body-centered tetragonal In(101) on a hexagonal BaNiO₃(10-10) substrate by r2SCAN+rVV10 (remark: this method failed a lab check: work of separation) => work of separation 0.94 J/m²
Hf₅Si₃/AlN(0001) metal-semiconductor junction by r2SCAN with HSE06 band edges (remark: this method failed its lab check) => electron barrier 2.04 eV, hole barrier 3.56 eV
La on O-terminated diamond(001) by r2SCAN with HSE06 band edges (remark: this method failed its lab check) => electron barrier 4.11 eV, hole barrier 1.19 eV
CsCl-type LiTl(111) on a hexagonal K₃Bi(10-10) substrate by r2SCAN+rVV10 => shortest distance across 3.05 Å, interface dipole 2.12 eV
bcc Cr(100) on a tetragonal Ag₂BaGeS₄(001) substrate by r2SCAN+rVV10 => shortest distance across 2.33 Å, interface dipole -1.42 eV
YIn₃/AlGaN₂(0001) metal-semiconductor junction by r2SCAN => interface energy 0.49 J/m²
substitutional B on the Si site at the GaP/Si(001) interface, impurity sheet density 1.69×10¹⁴ cm⁻² by r2SCAN => segregation energy (from the interior of Si) -0.24 eV
tetragonal AlInP₂(112) [zincblende (110)]/tetragonal AlGaAs₂(100) [zincblende (110)] stack, fit 3 by r2SCAN+rVV10 with HSE06 band edges (remark: not checked against measurements) => valence offset (film less substrate) -0.44 eV, conduction offset (film less substrate) 0.00 eV